DFT results

| formula | symmetry | case | functional | remark | transition level above the bulk valence band (-1/-2, in the bulk) [eV] |
|---|---|---|---|---|---|
| SiC (silicon carbide) | F-43m | magnesium on the silicon site at the undissociated screw dislocation, Burgers vector 1/2⟨110⟩, line along ⟨110⟩, core structure: glide set, reconstructed with a double period, one defect per 12.3 Å of line | HSE06 on r²SCAN geometries | not checked against measurements | 1.29 |